Computed values

C6H14N2O10 (#2) by vdW-DF3-opt2 (remark: doubtful) => harmonic mean of the directional hole effective masses 2.829 m_0
CdH12TeO9 (R3), at 4.5 GPa by HSE06 => calculated band gap 5.86 eV
In2NbNi12V (#139) by r2SCAN => density of states within about 0.4 eV of the Fermi energy 0.547 states/eV per atom
ordered Si0.5Ge0.5C (#156), pressure: 8 GPa by PBEsol+D3(BJ) => calculated E_g^dir 3.190 eV
ReTa4Te10 (#8), under biaxial strain of +1% in the (001) plane by r2SCAN+rVV10 => maximum first-shell Re–neighbour separation r_max 2.731 Å, lattice strain Δd/d_0 of the (001) planes -0.601 %
AlC2Nb5 (#187) by vdW-DF2 => atomic volume 15.8 Å³ per atom
C10H14O4Pt (#2), pressure: 2 GPa by r2SCAN+D3(BJ)-ATM+SOC => m_e* 2.28 m_0
Co8MoNbRu4W2 (#107), pressure: 5 GPa by MACE-MPA-0 (machine-learned potential) => atomic volume 12.5 Å³ per atom
MnS2 (#164) by LDA => magnetization M 0.75 Bohr magnetons per atom
Cu2O2Sr (#141), under biaxial strain of -1.5% in the (100) plane by r2SCAN => harmonic mean of the directional hole effective masses 0.765 m_0, E_strained − E_unstrained 4.145 meV atom⁻¹, direction-averaged in-plane stress σ_ip (positive for tension) -2.901 GPa
Mg4S2SeTe (#156), under biaxial strain of -2% in the (0001) plane by HSE06@PBE => calculated E_g^dir 2.056 eV
Ag2Br6Ir (#225), fixed K2IrBr6 cell by HSE12s => density of states within about 0.2 eV of the Fermi energy 0.874 states/eV per atom